Simulation summary

Task: estimate the transition-state theory on r²SCAN+rVV10 (no better than guessing on published processes) result for the initial uptake of tricarbonyl(trimethylenemethane)ruthenium after the inhibitor butanethiol (100 Pa; a full layer wherever it stays) on disordered RuO2 layer on Ru(0001), with 3.8 OH per nm² (a model of ruthenium's native oxide) versus amorphous SiO2 with 4.1 OH per nm² (p_precursor = 10 Pa) (remark: this method missed its lab check on sticking probabilities; first steps on ideal surfaces, not a film's selectivity; one patch of a glass that a learned potential made; the reference surface relaxed to a lower form; the slab has a lower form; this approach missed its lab check on selectivity; uptake on oxidised Ru may be too low).
Answer: decades of uptake selectivity, oxidised Ru over SiO2, at 150 °C -14.1